Calculated properties

Task: estimate the HSE06@PBE result for thortveitite-type indium pyrosilicate.
Answer: theoretical smallest direct gap 5.018 eV